* Ca3FeCu2Pb3 (space group Imm2): PBE unit-cell parameter a 4.726 Å, unit-cell parameter b 22.59 Å, cell parameter along the c axis 8.076 Å
* double perovskite Ba2NiWO6: PBEsol maximum local spin moment 1.580 μB; vs experiment: ordered moment = 2.3 μB (perovskite, for Ni, neutron diffraction)
* AgSn2 (space group P6/mmm): PBE DOS near EF (about ±0.2 eV) 0.448 states/eV per atom, Fermi velocity averaged over the Fermi surface 9.182 10⁵ m/s
* Al3NSb2 (space group P3m1, trigonal), (0001) biaxial strain, ε = -1.2%: r²SCAN+rVV10 (remark: doubtful: it includes the strain energy of another functional's geometry) energy difference ΔE with respect to the unstrained lattice 0.084 meV/atom
* LuSc5Ta2O14 (space group C2, monoclinic), (001) biaxial strain, ε = +2.4%: PBE theoretical band gap 3.41 eV
* AlNi2Cu2 (space group R-3m, rhombohedral): EAM (force field) (remark: doubtful: it relaxed to a cell whose proportions differ from the given one's by over 8%) frequency of the lowest Γ-point optical mode (negative values denote imaginary frequencies) 56.14 cm⁻¹
* HfSeTe (space group P-6m2), -0.5% biaxial strain in the (0001) plane: rev-vdW-DF2 V/N 27.1 Å^3/atom
* Mn2Au3Ni3 (space group P-4m2, tetragonal): PBEsol magnetization M 1.17 μB per atom
* Ni3Cu3Sn2 (space group Pm): LDA E_form -0.04 eV/atom
* Ni4In7Sb (space group R3m), -1.2% biaxial strain in the (0001) plane: CHGNet 0.3.0 (machine-learned potential) V/N 19.9 Å^3/atom
* ilmenite-type LiTaO3 (space group R-3, rhombohedral): PBE0@PBE theoretical lowest direct band-gap energy E_dir 6.997 eV; vs experiment: LiTaO3 (R3c): smallest direct gap = 4.9 eV (298 K)
* Ba5V4O15 (space group P-3m1): r2SCAN magnetization M 0.00 μB per atom
* TaNbMo3 (space group Cm, monoclinic), uniaxial strain ε = -2% along [010]: PBEsol unit-cell parameter a 10.12 Å, unit-cell parameter b 3.113 Å, cell parameter along the c axis 7.136 Å, theoretical density 11.66 g/cc, nearest-neighbor distance averaged over all atoms 2.724 Å, shortest Ta–X distance (X in the first shell) 2.743 Å
* W4SSe7 (space group P3m1, trigonal), (0001) biaxial strain, ε = +2.4%: PBE0@PBE theoretical band gap 1.60 eV
* ErNbS4 (space group I-4m2, tetragonal): MACE-MPA-0 (machine-learned potential) (remark: without LO-TO splitting) highest-frequency Γ mode without LO–TO splitting 311 cm⁻¹
* O3-NaTiS2 (space group R-3m, rhombohedral): r2SCAN magnetization M 0.25 μB per atom